First-principles data

[r²SCAN] triclinic Ag8Zn4Sc3NbF28 in P1, no. 1, (010) surface: surface energy = 0.34 J/m2
[r²SCAN+U] triclinic Ca4Fe9O17 in P1, no. 1 (remark: the magnetic order is undecided): net moment = 0.00 μB/atom
[r²SCAN+rVV10, harmonic] triclinic Sb7(PF6)F34 in P-1, no. 2 (remark: relaxed again to a volume 10% smaller than its try's): lowest optical phonon at Γ (negative if imaginary) by r2SCAN = 43 cm⁻¹, highest phonon at Γ without the LO shift by r2SCAN = 975 cm⁻¹, lowest phonon among the waves that double the cell (negative if imaginary) by r2SCAN = 27 cm⁻¹, most imaginary phonon (negative, or 0 if there is none) by r2SCAN = 0 cm⁻¹, top of the phonon spectrum by r2SCAN = 986 cm⁻¹, mean phonon frequency by r2SCAN = 328 cm⁻¹
[r²SCAN] La3IrGe2 in Pnma: shear modulus = 28 GPa, Young's modulus = 72 GPa
[PBEsol] YRu3Si2 in P6/mmm: calculated band gap = 0.00 eV
[r²SCAN] orthorhombic ZrMnGe in Pnma, no. 62, (013) surface: work function = 3.93 eV
[r²SCAN] hexagonal Hf5Ge3 in P63/mcm, no. 193, (0001) surface (remark: on the Hf side of (0001), next to Hf): barrier to splitting adsorbed H2O in r2SCAN = 0.09 eV, energy of H2O's fragments side by side in r2SCAN = -3.33 eV, transition-state energy for splitting H2O in r2SCAN = -0.947 eV
[r²SCAN] SiTeS in C2/m: energy of formation = -0.40 eV/atom
[r²SCAN+rVV10] rhombohedral La7Ta3W4O30 in R3, no. 146: volume = 13.1 Å³/atom
[the study of doping limits (r²SCAN, against HSE06's band edges)] monoclinic Na2MgSiO4 in Pc, no. 7: n-type doping limit below the conduction-band bottom = 0.02 eV, p-type doping limit above the valence-band top = 1.42 eV
[RPA, on RPBE's structures] rhombohedral InGeSe in R-3m, no. 166, (0001) surface, sites: 1: adsorption energy of O in the RPA = 2.53 eV, adsorption energy of S in the RPA = 1.65 eV, adsorption energy of O less that of S in the RPA = 0.88 eV
[r²SCAN] tetragonal PrPaO4 in I41/amd, no. 141: shear modulus = 63 GPa, Young's modulus = 172 GPa
[r²SCAN] rhombohedral PbZnIn2O6 in R3, no. 146: bulk modulus = 160 GPa
[r²SCAN+U (on a learned potential's structures, which DFT didn't relax again where its forces were small, with any size correction from that potential's own relaxations)] MgMnSiO4 in Pnma (remark: here with no correction for the supercell's size): migration barrier for interstitial H along the easiest path = 0.273 eV
[the study of doping limits (r²SCAN, against HSE06's band edges)] ZnTeO4 in P2/c: p-type doping limit above the valence-band top = 1.52 eV, n-type doping limit below the conduction-band bottom = -0.77 eV
[r²SCAN+rVV10] CuHg8Cd3Te12 in P1, (101) surface: surface energy = 0.33 J/m2
[r²SCAN+rVV10] Mg2GeSiN4 in Pmn21: calculated band gap = 3.06 eV
[r²SCAN+rVV10] monoclinic AgC2O2 in P21/c, no. 14: density = 4.61 g/cm³, energy above competing phases = 432 meV/atom, cohesive energy = 5.26 eV/atom
[r²SCAN] rhombohedral Zr3N2 in R-3c, no. 167, (11-20) surface: work function = 3.32 eV
[the study of a defect (r²SCAN, against HSE06's band edges)] orthorhombic ordered Sn0.75Ge0.25O2 in Immm, no. 71, Mg_i: defect's formation energy in mid-gap, under the growth that favours it = -0.14 eV, interstitial's formation energy in mid-gap, from its element = -3.71 eV
[r²SCAN] Sc6SiS5 in C2/m: volume = 18.2 Å³/atom
[r²SCAN] tetragonal CeRhAl4Si2 in P4/mmm, no. 123: volume = 17.8 Å³/atom
[r²SCAN] CuAu-ordered AgInSe2 in P-4m2: net moment = 0.00 μB/atom
[PBEsol] hexagonal ThPdSi in P63mc, no. 186: net moment = 0.00 μB/atom
[HSEsol] Ag16MgBe7Si8Te32 in I-4: calculated band gap with spin-orbit coupling = 1.51 eV, density = 5.78 g/cm³, energy above competing phases = 2 meV/atom
[RPA, on RPBE's structures] trigonal LiPdCu in P3m1, no. 156, (0001) surface: adsorption energy of OH in the RPA = -1.16 eV
[r²SCAN] zinc silicate phase IV, Al_i (remark: with one Zn atom pushed out of its site, may include the filling of a band): voltage for one added Al atom = -0.41 V
[r²SCAN+U] Mn2SiO4 in Pnma: elongation of the equilibrium shape = 1.038, flatness of the equilibrium shape = 1.27, share of the equilibrium shape on its main form of face = 20 %, mean surface energy of the equilibrium shape = 1.06 J/m², formation energy of a 5 nm particle = -2.431 eV per atom, sphericity of the equilibrium shape = 0.94
[r²SCAN] BaAuSb in P63/mmc, (10-13) surface: surface energy = 0.66 J/m2
[G₀W₀@r²SCAN] α-germanium monotelluride: calculated band gap by G0W0 = 0.75 eV; vs observed: optical gap 0.5 eV
[r²SCAN] trigonal Pd18Si9F in P3, no. 143, treated as non-magnetic: density = 9.19 g/cm³, cohesive energy = 4.87 eV/atom, states at Fermi level = 0.289 per eV per atom
[r²SCAN+rVV10] tetragonal BaSc2O2 in I4/mmm, no. 139, (107) surface: surface energy = 0.85 J/m2